Computed values

| Compound | Space group | System | Functional | Remark | Result |
|---|---|---|---|---|---|
| silanol-terminated SiO2 (α-cristobalite, (101) face) with 4.9 single ≡Si–OH sites per nm² | - | surface O atom (bonded to H and Si, and to Hf of the adsorbate; level with the adsorbate-free surface's top heavy atom) beside the adsorbed product of the step O-Hf(OMe)3* + H2O → O-Hf(OH)(OMe)2* + MeOH (earlier: Hf(OMe)4 monomer binds at O-H and loses OMe as MeOH), 0.61 nm⁻² coverage | r²SCAN on r²SCAN+rVV10 geometries | the product may have lower forms | net Bader charge of the oxygen atom in the ground state -1.44 e; net Bader charge of the core-ionized oxygen atom, core-hole charge included -1.02 e |
| InGaZnO4 (amorphous, 6.9 surface OH per nm²) | - | O atom (bonded to C, and to Ga of the surface) of intact adsorbed acetic acid, 0.86 nm⁻² coverage | r²SCAN on r²SCAN+rVV10 geometries | one small patch, and a learned potential made the glass; the surface is metastable, as it has a lower form | net Bader charge of the oxygen atom in the ground state -1.27 e; net Bader charge of the core-ionized oxygen atom, core-hole charge included -0.73 e; adsorbate Bader electron gain in the core-hole state (overstates charge transfer) 0.19 |
| monoclinic HfO2 | - | H in an interstitial position neighboring H in an interstitial position (H_i–H_i), charge 0, atom: O with 3 Hf at 2.03 to 2.17 Å, 1.9 Å from the defect | r2SCAN meta-GGA | - | net Bader charge on O in the ground state -1.30 e; Bader charge difference Δq of O (defective minus pristine crystal) -0.01 e |
| α-Al2O3 | R-3c, rhombohedral | La-for-Al substitution neighboring the O vacancy (La_Al–V_O), charge 0, atom: O with 4 Al at 1.88 to 2.10 Å and 1 La at 2.78 Å, 2.6 Å from the defect | r2SCAN meta-GGA | the vacancy's electrons may be shared out unevenly | net Bader charge on O in the ground state -1.67 e; Bader charge difference Δq of O (defective minus pristine crystal) 0.00 e |